DFT results

W3Ni (space group Pm-3m), (111) surface, 8.9 Å film by optB88-vdW -> density of states within about 0.2 eV of the Fermi energy 1.094 states/eV per atom
tetragonal O$_{6}$SnSr$_{2}$Ti (space group P4/mmm, no. 123) by r2SCAN+rVV10 -> theoretical bandgap energy 3.30 eV
trigonal FeNiPt (space group P3m1, no. 156) by PBEsol -> E$_{f}$ -0.04 eV per atom
(001) rutile hafnia surface (space group P4$_{2}$/mnm, no. 136), 8.0 Å film by PBEsol -> theoretical bandgap energy 3.19 eV; vs observed: bulk HfO2 (amorphous): band gap 5.7 eV (electron energy loss spectroscopy)
MgZn2Si3N6 (space group Cm) by PBE+D3(BJ) -> mixing energy relative to ZnSiN$_{2}$ and MgSiN$_{2}$ in the R3m structure -9.463 meV atom⁻¹
orthorhombic CoTe$_{2}$ (cobalt ditelluride) (space group Pnnm, no. 58), neutral tellurium monovacancy, 24-atom cell, Te-rich by RPBE (remark: doubtful: it includes the strain energy of another functional's geometry) -> formation energy 0.81 eV
trigonal CN$_{3}$Nb$_{2}$Ta$_{2}$ (space group P3m1, no. 156) by PBEsol -> density of states within about 0.4 eV of the Fermi energy 0.286 states/eV per atom
trigonal ordered Hg$_{0.5}$Zn$_{0.5}$S (space group P3m1, no. 156), substitutional lithium on the mercury site, 1 in 9 by PBEsol (remark: doubtful) -> total magnetic moment per cell 0.479 Bohr magnetons, largest on-site spin moment 0.034 Bohr magnetons